crystal, space group, system, functional, remark, result, observed
NaLiTaNbO6, R3, +0.75% biaxial strain in the (0001) plane, vdW-DF-cx, -, mh* (harmonic average over directions) 2.411 m₀; energy difference ΔE with respect to the unstrained lattice 0.871 meV per atom; average of the two in-plane principal stresses (tension taken as positive) 1.676 GPa, -
SnCdO2, "P4mm, no. 99", P = 6 GPa, r2SCAN+rVV10, doubtful: the gap is so narrow that the bands may be inverted, mh* (harmonic average over directions) 0.610 m₀, -
AsI3, "R-3, no. 148", under uniaxial strain of +1% in the [1-100] direction, rev-vdW-DF2, doubtful, mh* (harmonic average over directions) 0.964 m₀, -
LaYBr3Cl3, "P-6, no. 174", "biaxial ε∥ = +1.5%, (0001) plane", GGA-PBE, doubtful, mh* (harmonic average over directions) 1.045 m₀, -
CaZn2S2Te, "Imm2, no. 44", -, GGA-PBEsol, -, mh* (harmonic average over directions) 0.836 m₀, -
ordered Hf0.75Zr0.25O2, "C2/m, no. 12", -, LDA, -, mh* (harmonic average over directions) 1.880 m₀, -
GaP, "R-3m, no. 166", "biaxial ε∥ = -1.6%, (10-10) plane", GGA-PBE, -, mh* (harmonic average over directions) 0.218 m₀; energy difference ΔE with respect to the unstrained lattice 5.977 meV per atom; average of the two in-plane principal stresses (tension taken as positive) -2.780 GPa, unstrained GaP (F-43m): hole mass = 0.5 m_e (mean value)
Mg2GeSiN4, "Pc, no. 7", -, PBE+D3, -, mh* (harmonic average over directions) 1.671 m₀, -